Formula  Case  Functional  Remark  Result
a 4-atom Ni cluster on Ta(110)  lowest form found, unreacted with the surface  r²SCAN+rVV10  this method missed its lab check  per-atom dissociation energy of the supported cluster into isolated adatoms 0.08 eV; ΔE for detaching one adatom to infinite separation on the surface 0.11 eV; energy per atom relative to the bulk metal -0.19 eV; average energy per atom needed to remove all atoms of the cluster from the surface to vacuum as free atoms 5.04 eV; E_2 + E_2 − E_N (adsorbed clusters, N the total number of atoms) 0.18 eV
dissociation of adsorbed BI into adsorbed B and I on Mo(110)  -  r²SCAN+rVV10//rev-vdW-DF2  the same calculation in rev-vdW-DF2 missed its lab check; no saddle was found on the path  proposed-path barrier height above the adsorbed initial state 0.00 eV